With HSE06, we obtain for substitutional Al on the Si site with added H near the SiO2/4H-SiC{0001} interface (5.9 Å inside 4H-SiC from interface 1, SiO2/4H-SiC on the (0001) Si face) (remark: one site in one model) a net spin moment of the cell at charge 0 of 0.00 μB.

Calculations on C on O's site with added H near the interface of amorphous HfO2 on amorphous InGaZnO4 (3.7 Å into the amorphous InGaZnO4 from interface 2) with HSE06 (remark: one site in one model) yield a net spin moment of the cell at charge +4 of 1 μB and a largest local magnetic moment by Hirshfeld analysis, on O, charge state +4 of 0.24 μB.